crystal, symmetry, system, theory, remark, result
free pair of neutral argon and scandium atoms, -, "lowest-lying state found, unrestricted orbitals", scalar-relativistic r²SCAN, -, number of unpaired electrons (nα − nβ) at r = 0.2 Å 3; number of unpaired electrons (nα − nβ) at r = 0.25 Å 1; number of unpaired electrons (nα − nβ) at r = 0.3 Å 1; number of unpaired electrons (nα − nβ) at r = 0.35 Å 1; number of unpaired electrons (nα − nβ) at r = 0.4 Å 1; number of unpaired electrons (nα − nβ) at r = 0.5 Å 3
reaction Ir(EtCp)(chd)* + O* → Ir(EtCp)* + cyclo[CH(O)CHCH2CH2CHCH]* on Ir(111), -, "chd: 1,3-cyclohexadiene", r²SCAN+rVV10//rev-vdW-DF2, "the same calculation in rev-vdW-DF2 missed its lab check; the path may rise further; only an estimate, as no saddle converged", ΔE‡ from the separately adsorbed reactants 1.26 eV
otherwise H-covered Si(001)-2×1, -, "band of the Ge-Cl stretch of Cl bonded to Ge (one mode per cell) at the reacting site after the step SiH3Cl(g) → SiH3* + Cl* (at the two atoms of one dimer (bare Ge and bare Ge)), 2.4 nm² cell", rev-vdW-DF2, the product may have lower forms, ⟨d⟩ of the stretching bonds 2.218 Å
clean W(110), -, "reaction MoCl5 → MoCl4* + Cl* at a full inhibitor layer of trichloro(propyl)silane (bound by Si(nPr)Cl3 → SiC3H7* + 3 Cl*; 1.3 per nm²), simulation cell cross-section 1.48 nm²", r²SCAN+rVV10, "not checked against measurements; other bonds change too; the inhibitors move aside, over an unknown barrier", "reaction energy to the adsorbed products, relative to the separated reactants -5.68 eV"
β-Si3N4(0001) with a mixed termination of 6.0 NH2 nm⁻² and 6.0 NH nm⁻², -, "etch step (*N)2(*NH)Si(OCH3) + HF(g) → (*N)2SiF(OCH3)···*NH2 (HF adding across the Si-N back bond (to *NH)), supercell cross-section 1.50 nm²", r²SCAN+rVV10, -, change in zero-point energy from the adsorbed reactant to the transition state 0.05 eV; ZPE correction to ETS (referenced to the separated reactants) 0.10 eV; vibrational zero-point correction to ΔE_ads of the unreacted molecule 0.05 eV; zero-point energy correction to the reaction energy relative to the separated reactants 0.14 eV
Rh(C2H4)2* dissociation into Rh(C2H4)* and C2H4* on Rh(111), -, -, rev-vdW-DF2, this method missed its lab check, activation energy (Ea) relative to the adsorbed reactant state 0.09 eV
dissociation of SiH2N(C(CH3)(NCH3))(CH3)* into SiHN(C(CH3)(NCH3))(CH3)* and H* on Co/Si-terminated CoSi(100), -, -, rev-vdW-DF2, not checked against measurements, reaction energy with each species adsorbed separately 0.32 eV
breaking of the Si–Br bond in SiH3-Br by aqueous OH⁻, -, "1 M etchant, +3 explicit H2O, direct reaction, no adduct formed", LC-ωPBE-D3(BJ)/SMD//B3LYP-D4, "this method missed its lab check; the change with temperature is unreliable; rough, as its top isn't a saddle", log10 of the per-bond transition state theory rate in s⁻¹ at 80 °C in 1 M etchant 7.1
a-InGaZnO (In:Ga:Zn = 2:1:2), -, "O atom (bonded to 1 In and 3 Ga; 2.86 Å from the defect) at an O vacancy holding one H (charge +1; as H on metal; the missing O was bonded to 1 In, 1 Ga and 1 Zn; nearest metals Ga at 1.8 Å, Zn at 1.9 Å, In at 2.2 Å, In at 3.5 Å and Ga at 3.5 Å)", LAK on r²SCAN geometries, such values missed their lab check; a learned potential made the glass, ¹⁷O quadrupole coupling constant (C_Q) -1.51 MHz
nitrogen incorporated in place of oxygen in an amorphous InGaZnO4 network quenched at 3 kelvin per picosecond, -, "oxygen site, original nearest neighbors: Zn 1.98 Å, In 2.15 Å, In 2.17 Å, In 2.19 Å", HISS, "a learned potential made the glass; not checked against measurements, and a related check on crystals missed; a single hole may be bound too weakly; one site in one model", effective correlation energy U 0.29 eV
"one Rh atom adsorbed on a freestanding 1H-MoS2 monolayer bearing one upper-surface V_S, at 2% biaxial tension", -, "at its adsorption site for approach from above, sheet supercell of 80 atoms", HSE06+rVV10 on r²SCAN+rVV10 geometries, -, highest occupied eigenvalue aligned to the electrostatic vacuum potential on the atom's side -6.15 eV; E_LUMO − E_vac (atom side) -4.65 eV
"rupture of the Si–N linkage of Si(NHSiH3)2(OH)-NHSiH3, a molecular model of silicon nitride, by HF together with acetic acid in aqueous medium", -, "associative mechanism, not the lowest pathway located, 3 additional explicit waters, preformed etchant complex at 1 mol/L", LC-ωPBE-D3(BJ)/SMD//B3LYP-D4, this method missed its lab check; ωB97M-V's Si-N barriers are far below those from measured etch rates, ΔG‡ at 25 °C (maximum rise in G from the reactants or any prior minimum) 34.9 kJ/mol
gas-phase DI channel e⁻ + InH(NH2)2 → 2e⁻ + In(NH2)2⁺ + H, -, -, B2GP-PLYP-D3(BJ)//ωB97X-D3(BJ), not checked against measurements, reaction threshold energy from thermochemistry at 0 K 9.59 eV
interstitial hydrogen close to the interface between Al2O3 and GaN(0001), -, "4.6 Å into amorphous Al2O3 from interface 2, N face (000-1) of GaN against Al2O3, bonded to 1 O at charge +1 and to 1 Al at charge -1", HSE, one site in one model; one charge is only metastable; its depth differs with its charge; this method missed its lab check; includes rebonding, configuration-coordinate difference ΔQ between the +1 and 0 charge states 6.4 amu^½ Å
[Ni(NH2O)(H2O)5]⁺ in aqueous solution, -, "octahedral, triplet, ligand bound by 1 amine N; ligand, in any protonation state: hydroxylamine", B3LYP-D4/C-PCM with 12 explicit outer waters, -, "average Ni–N(amino) bond distance 2.076 Å; average Ni–Ow bond distance 2.122 Å; count of donated hydrogen bonds to outer-sphere water 9; hydrogen-bond number NHB (donor: outer waters, acceptor: solute) 6"
AlH3(NMe3) adsorbed on bare Mo(110), -, "molecular adsorbate, areal density 0.89 nm⁻²", r²SCAN+rVV10, "at best metastable, as a reacted form is lower in r2SCAN+rVV10", shortest bond from adsorbate Al to surface Mo 2.58 Å; shortest bond from adsorbate H to surface Mo 1.84 Å; maximum adsorption-induced Al–H bond length change 0.187 Å; maximum adsorption-induced Al–N bond length change -0.048 Å
the gas-phase dissociative electron attachment e⁻ + SnF2Br → SnFBr⁻ + F, -, -, PBE0-D3(BJ)//ωB97X-D3(BJ), not checked against measurements, reaction threshold energy from thermochemistry at 0 K 1.34 eV
the gas-phase dissociation CF3OCHF2⁺ → CF3O⁺ (much stretched) + CHF2, -, parent molecule: difluoromethyl trifluoromethyl ether, ωB97M-V//ωB97X-D3(BJ), not checked against measurements; the ion is at best metastable; DFT may falsely share the charge between the ion's pieces, reaction energy for dissociation at 0 K 4.71 eV
bare monoclinic HfO2(-111) substrate, -, "ordered monolayer of the carboxylic acid C19H38O2 (R-COOH → RCOO* + H*, R = octadecyl, H* on a surface anion), grafting density 4.58 molecules/nm², 2 per simulation cell", rev-vdW-DF2, -, N_gauche in the tails 0 per cell; average number of bonds to the surface 1.5 per molecule; bond length ⟨r(O_mol–Hf_surf)⟩ 2.19 Å
zinc-blende gallium monophosphide, F-43m, "P vacancy, charge 0, spin 1/2, about Cs symmetry, nucleus: P with 4 Ga at 2.35 to 2.37 Å, 2.36 Å from the atom with the most spin, mean of 2 alike", r²SCAN on HSE06 geometries, this charge is never the stable one, atomic spin population (Voronoi partitioning) 0.036 electrons
Pt(111) at a terrace loading of 0.9 O/nm², -, "etch step *Pt + *O → PtO(g) (the Pt is an adatom, and takes O from the terrace), 1.07 nm^2 surface supercell", r²SCAN+rVV10, its electronic state is in doubt, change in zero-point energy from initial state to transition state -0.03 eV
ZrSi, Cmcm, stoichiometric crystal, r²SCAN + transition-state theory with r²SCAN vibrations, this method missed its lab check on diffusion in compounds; a lower path may exist, "Ea(Df.u., ∥ a, 300 °C) for net transport of whole formula units, non-tracer 5.95 eV; log10 Da of whole formula units (Da in cm²/s, net transport along a, not tracer) at 100 °C -79.9; log10 Da of whole formula units (Da in cm²/s, net transport along a, not tracer) at 300 °C -51.9; log10 Da of whole formula units (Da in cm²/s, net transport along a, not tracer) at 400 °C -44.1; a-axis Arrhenius prefactor of the formula-unit diffusivity for net mass transport, non-tracer 3 cm²/s; activation volume for net-transport (non-tracer) diffusion of whole formula units along the a axis 1.51 atomic volumes"
Cr on the Ga site at the 180° domain boundary on the (10-10) plane in wurtzite GaN, -, "IDB* boundary (zigzag), defect carrying charge 0, sheet density of one defect per 99 Å²", LDA on r²SCAN+rVV10 geometries, not checked against measurements; one structure has almost no gap, "Eb to the domain wall (positive if attractive) 0.285 eV; defect energy offset between the two domains, magnitude 0.001 eV"
"W(NtBu)2(NMe2)2 adsorbed on hydroxylated anatase TiO2(001), with 4.7 terminal OH per nm²", -, "molecular adsorbate, areal density 0.39 nm⁻²", r²SCAN+rVV10, not checked against measurements; the real surface's reconstruction is left out, "electronic adsorption energy ΔE_ads, exothermic negative -1.83 eV"
pseudomorphic Rh/Au(100), -, -, GGA-PBEsol, the same calculation in r2SCAN+rVV10 missed its lab check on wetting, "incremental formation energy per atom of layer 1 vs. unstrained bulk metal (negative values indicate wetting) 1.32 eV; incremental formation energy per atom of layer 2 vs. unstrained bulk metal -0.13 eV; incremental formation energy per atom of layer 3 vs. unstrained bulk metal 0.19 eV; γ(1 ML/substrate) − γ(bare substrate), with μ_metal = E_bulk 2.53 J m⁻²; Eb per atom at 1 ML vs. free atoms (positive = bound) 5.36 eV; energy per atom for the first ML to go subsurface, under the outermost substrate layer -0.75 eV"
Ru(C2H5)(CO)* dissociation into Ru(CO)* and C2H5* on Ru(10-15), -, -, r²SCAN+rVV10//rev-vdW-DF2, this method puts whole depositions too far uphill, reaction energy with each species adsorbed separately -0.12 eV
splitting of a free TeO(OH)2 molecule into neutral Te(OH)2 and O fragments, -, -, CCSD(T)//ωB97X-D3(BJ), not checked against measurements, dissociation energy at 0 K 4.22 eV
gas-phase reaction VOCl3 → VCl3 + O, -, -, a collision-limit estimate on ωB97M-V//PBE0-D3(BJ), "not checked against measurements; unsure, as CCSD(T) disagrees", "maximum possible log10 k∞ at 200 °C, k∞ in s⁻¹ -35.7; maximum possible log10 k∞ at 300 °C, k∞ in s⁻¹ -26.3; maximum possible log10 k∞ at 400 °C, k∞ in s⁻¹ -19.8"
the gas-phase dissociation GeCl2Br2⁻ → GeClBr2⁻ + Cl, -, -, ωB97M-V//ωB97X-D3(BJ), not checked against measurements, reaction energy for dissociation at 0 K 1.99 eV
H⁺ fragment ion production via e⁻ + C2H5Cl → CH3CHCl + H⁺ + 2e⁻ in the gas phase, -, parent molecule: chloroethane, r²SCAN-D4//ωB97X-D3(BJ), -, reaction threshold energy from thermochemistry at 0 K 17.46 eV
reaction Al(C2H5)(MeCp)* → Al(C2H5)* + (MeCp)* on Al/Sc-terminated Al3Sc(111), -, -, harmonic transition-state theory on optB88-vdW//rev-vdW-DF2, the same calculation in rev-vdW-DF2 missed its lab check on barriers, "log10 of the forward rate constant in s⁻¹ at 200 °C 11.0; log10 of the forward rate constant in s⁻¹ at 300 °C 11.2; log10 of the forward rate constant in s⁻¹ at 400 °C 11.3; log10 kb (s⁻¹ per site, unit coverages) at 300 °C 4.8"
"hydroxylated monoclinic ZrO2(-111) surface bearing 4.5 bridging OH/nm², after 4.5 OH/nm² were substituted by F", -, "removal of one surface atom as ZrF4(g), 1.33 nm^2 surface supercell", rev-vdW-DF2//r²SCAN+rVV10, not checked against measurements; an upper bound, "removal energy at the easiest site found, with any ligands taken from the surface 7.22 eV"